First-principles data

the NbPd3/6H-SiC(0001) metal-semiconductor junction was studied in r2SCAN, where its interface energy E_int equals 1.39 J/m².
Within r2SCAN, the ZrGe2/diamond(110) metal-semiconductor junction is found to have an interface energy E_int of 3.50 J/m².